DFT results

According to PBEsol, hexagonal ordered KBeAs0.5P0.5 (No. 187) has a mean electron mass of 0.42 m_e.
At the PBEsol level, monoclinic ordered In2.5Al0.5N2As (No. 8) shows a lowest optical phonon at the zone centre (negative if imaginary) of 60.12 cm⁻¹.
At the PET-MAD-S 1.6 (machine-learned potential) level, tetragonal Li2GeWO6 (No. 83) shows an elastic constant C44 of 89.54 GPa.
At the r2SCAN+D3(BJ) level, simple cubic tin shows a calculated band gap of 0.00 eV. Experiment gives Sn (α) a band gap of 0.0 eV (300 K, direct).
According to PBEsol, orthorhombic FeB (iron monoboride) (No. 62) has a longest distance from Fe to its first shell of neighbours of 2.128 Å.
According to HSE06, hexagonal AlBN2 (No. 187) has a calculated smallest direct gap of 3.668 eV.
According to optB86b-vdW, trigonal Ir2TlSn2 (No. 164) (remark: doubtful: it includes the strain energy of another functional's geometry) has an energy of formation of 0.01 eV/atom.
According to SevenNet-l3i5 (machine-learned potential), HfNbAlC (P3m1) has an energy of formation of -0.63 eV/atom.
At the PBE level, tetragonal CrFe3 (No. 123) (remark: doubtful) shows a net moment of 1.10 μB/atom.
According to PBEsol, trigonal AuCu2 (No. 164) has a volume of 13.6 Å³/atom.
According to PET-OMat-S (machine-learned potential), MnCoTi2O6 (R3) has a volume of 10.8 Å³/atom.
At the optB88-vdW level, monoclinic ZrPtS4 (No. 12) shows a hole mass (harmonic mean over directions) of 0.844 m_e.